Compound & System & Functional & Remark & Result \\
\hline
clean Mo(110) & bis(tert-butylimido)bis(dimethylamido)molybdenum adsorbed on a full inhibitor layer of trimethoxy(propyl)silane (bound by Si(nPr)(OMe)3 → SiC5H13O2* + CH2O* + ½ H2; 2.0 per nm²), less one molecule per cell,, 1.54 nm² supercell, gas pressure 10 Pa & transition-state theory on r2SCAN+rVV10 & not checked against measurements; it binds more strongly between the inhibitors; rates may be too high at low temperature; with estimated vibrations & common logarithm of the fraction of sites occupied by the intact molecule at equilibrium at 250 °C, disregarding reactions -4.8 \\
gaseous AlMe2(nPr) & name: dimethyl(propyl)aluminium & ωB97M-V without VV10//ωB97X-D3(BJ) & - & permanent dipole moment 0.21 D \\
fluorinated (-111) surface of monoclinic HfO2 with 18.3 F atoms per nm² & reaction Hf* + 4 F* + Hhfac(g) → Hf vacancy + HfF3(hfac)(g) + HF(g) at a top Hf atom (originally bonded to already come out onto the surface, 6.3 Å from its site, and has 6 F), rebuilt surface, 1.31 nm² simulation cell & RPBE//r2SCAN+rVV10 & r2SCAN+rVV10 missed its lab check on which materials etch; the surface has many rebuilt forms, and lower ones may exist; the surface is metastable, as it has a lower form & energy of the overall reaction per atom removed 1.24 eV \\
zinc-blende GeSi & Mg atom occupying a Si lattice site (Mg_Si), ordered host, 1×10²⁰ defects per cm³ in charge state -2, excluding free-carrier scattering & HSE06 (partly with r2SCAN force constants) + T-matrix and Boltzmann transport & the same calculation in r2SCAN missed its lab check on dopants that give free carriers; the change in the bonds probably reaches beyond the atoms calculated; the real, disordered material conducts heat much less well & LTC at 300 K with a 20 nm boundary MFP 7.56 W m-1 K-1; LTC at 300 K with a 100 nm boundary MFP 15.2 W m-1 K-1; LTC at 300 K with a 1000 nm boundary MFP 28.0 W m-1 K-1 \\
amorphous InGaZnO4 & Zn atom (with a share of the trapped electrons; neighbours O at 2.02, 2.04 and 2.08 Å; nearest metal In at 2.63 Å; 2.39 Å from the defect) at interstitial H (charge -1; as a hydroxyl; nearest metals Ga at 2.2 Å, Zn at 2.4 Å, Ga at 2.4 Å, In at 2.9 Å and Ga at 3.0 Å) & HSE06 ΔSCF on r2SCAN geometries & not checked against measurements; a learned potential made the glass; metals trap two of the electrons, and in HSE06 such forms are almost never as stable as charge +1; includes a lasting rearrangement of the glass; without the cell's charged background, about 0.2 eV higher per unit of positive charge & Zn 2p BE shift vs. mean Zn BE of the defect-free film 0.21 eV \\
clean W(110) & reaction MoO2(acac)2 → C10H13MoO6* + H* (by C-H scission; MoO2(acac)2 = bis(acetylacetonato)dioxomolybdenum) at a full inhibitor layer of aniline (bound by aniline → C6H6N* + ½ H2; 2.0 per nm²), 1.48 nm² periodic slab model & rev-vdW-DF2//r2SCAN+rVV10 & not checked against measurements & E_TS relative to the separated reactants -2.09 eV; energy barrier with respect to the adsorbed state 1.88 eV; ΔE_TS, inhibited minus uninhibited surface, each at its best site 3.33 eV; final-state energy with products adsorbed, relative to reactants at infinite separation -3.35 eV \\
amorphous SiO2 MIM capacitor with (0001)-oriented Ru electrodes, 1.1 added O atoms per nm² and one Ru replaced by Al & electrode termination layer at interface 1, bonded to 1 O and 9 Ru atoms, sheet density 10.5×10¹³/cm² & LAK & one site in one model & net Bader charge of the Al atom 1.85 e \\
amorphous Al2O3 with 7.2 OH/nm² & reaction MoOF4 → MoOF3* + F* at a full inhibitor layer of bis(dimethylamino)dimethylsilane (bound by SiMe2(NMe2)2 + H* → SiC4H12N* + C2H7N; 1.8 per nm²), 1.11 nm² periodic slab model & r2SCAN+rVV10 & not checked against measurements; one patch of a glass that a learned potential made; the slab has a lower form & final-state energy with products adsorbed, relative to reactants at infinite separation -1.61 eV \\